DFT results

## Ca2SbCl in R-3m
r²SCAN+rVV10 results
formation energy: -1.7 eV/atom

## Na2TiCl6 in Fm-3m
r²SCAN+rVV10 results
formation energy: -1.9 eV/atom